DFT results

mBEEF run on A15 Mo3Al [Pm-3n, No. 223] finished: density of states within about 0.4 eV of the Fermi level = 0.427 states/eV per atom